{"formula": "SiBr4 on an initially clean (100) surface of TiN", "case": "coverage 0.86 per nm², intact", "xc": "rev-vdW-DF2", "remark": "partly dissociated, with a bond stretched by over 18%; at best metastable, as a reacted form is lower in r2SCAN+rVV10", "shortest bond from adsorbate Br to surface Ti [Å]": 2.62}